Calculated properties

## Ba3Sn2As4 (space group P21/c), +2.4% uniaxial strain along [001]
PBEsol results
mh* (harmonic average over directions): 1.284 mₑ

## tetragonal perovskite strontium zirconate, under uniaxial strain of +1.6% in the [001] direction, other dimensions fixed
PBE results
remark: doubtful
mh* (harmonic average over directions): 2.401 mₑ

## GeSi2O6 (space group C222), -1% biaxial strain in the (001) plane
PBE results
remark: doubtful
mh* (harmonic average over directions): 2.724 mₑ

## Sc3InGa2N6 (space group P3m1)
PBEsol results
mh* (harmonic average over directions): 0.624 mₑ
polycrystalline shear modulus in the Voigt-Reuss-Hill approximation: 112.2 GPa
E_VRH: 285.9 GPa
elastic modulus C11: 399.8 GPa
elastic modulus C12: 136.2 GPa

## α-lithium metaborate, uniaxially strained by -1.5% along [001]
revTPSS results
mh* (harmonic average over directions): 1.921 mₑ
strain energy Es: 1.311 meV per atom
uniaxial normal stress (compression negative): -0.649 GPa

## TaVO5 (space group Pm, no. 6), constrained to the TaNbO5 lattice
BLYP results
mh* (harmonic average over directions): 2.731 mₑ

## Y2Sc2GaN5 (space group R3m, no. 160), -3% (0001) biaxial strain, out-of-plane dimension fixed
PBEsol results
remark: doubtful: the gap is so narrow that the bands may be inverted
mh* (harmonic average over directions): 0.735 mₑ

## w-BN (space group P63mc), +1.5% biaxial strain in the (0001) plane
non-SCC DFTB (tight binding) results
mh* (harmonic average over directions): 0.804 mₑ
strain energy Es: 6.306 meV per atom
average of the two in-plane principal stresses (tension taken as positive): 10.15 GPa

## CuAlCl2Br2 (space group Cm, no. 8)
LDA results
remark: doubtful
mh* (harmonic average over directions): 2.242 mₑ

## InGaMgO4 (space group R3m, no. 160), uniaxially strained by +1% along [0001]
PBEsol results
remark: doubtful
mh* (harmonic average over directions): 2.857 mₑ

## Ti3SiC4 (space group P-43m)
PBEsol results
mh* (harmonic average over directions): 1.241 mₑ

## InGa2P3 (space group R3)
PBEsol results
mh* (harmonic average over directions): 0.221 mₑ

## HfTiSi2O8 (space group I-4m2), +2.4% biaxial strain in the (001) plane
PBE results
mh* (harmonic average over directions): 2.205 mₑ
average of the two in-plane principal stresses (tension taken as positive): 7.261 GPa

## In2TeSe, 2D sheet
r²SCAN results
mh* (harmonic average over directions): 0.767 mₑ

## Ba2TiSnO6 (space group P4/mmm), +2.4% uniaxial strain along [001]
r²SCAN results
remark: doubtful
mh* (harmonic average over directions): 1.489 mₑ

## chalcopyrite copper aluminum disulfide (space group I-42d, no. 122), uniaxially strained by +4.5% along [100]
PBE results
mh* (harmonic average over directions): 0.741 mₑ
strain energy Es: 7.131 meV per atom
uniaxial normal stress (compression negative): 2.823 GPa
experiment: unstrained CuAlS2 (I-42d): hole mass 1.1 m_e (single crystal, heavy holes, topmost valence band V1, from exciton translation mass 1.0-1.3, exciton reflectivity analysis)

## Mg2GeSiN4 (space group Pc), +1.6% uniaxial strain along [100]
PBEsol results
mh* (harmonic average over directions): 1.596 mₑ
strain energy Es: 2.267 meV per atom
uniaxial normal stress (compression negative): 4.162 GPa

## NaSbTe2 (space group R-3m, no. 166), uniaxially strained by +3.6% along [0001]
PBE+D3(BJ) results
mh* (harmonic average over directions): 0.624 mₑ
strain energy Es: 3.917 meV per atom
uniaxial normal stress (compression negative): 1.159 GPa

## SnGeS4 (space group P-3m1, no. 164), sheared by +3.38% between the [11-20] and [0001] axes
rev-vdW-DF2 results
remark: doubtful
mh* (harmonic average over directions): 1.002 mₑ

## In5GaSe6, 2D sheet, in-plane strain: -1.5%, biaxial
PBEsol results
mh* (harmonic average over directions): 3.352 mₑ
strain energy Es: 3.737 meV per atom
average in-plane stress σ2D (+ tensile, − compressive): -1.170 N/m

## Cs2AgBiF6 (space group Fm-3m, no. 225)
PBEsol+D3(BJ) results
mh* (harmonic average over directions): 0.762 mₑ

## MgZnO2 (space group R-3m, no. 166)
PBE+D3 results
mh* (harmonic average over directions): 1.101 mₑ

## In5AlN6 (space group R3, no. 146)
PBEsol results
remark: doubtful: the gap is so narrow that the bands may be inverted
mh* (harmonic average over directions): 0.139 mₑ

## TiS2 (titanium disulfide) (space group Pca21, no. 29), constrained to the HfS2 lattice
r²SCAN results
mh* (harmonic average over directions): 0.484 mₑ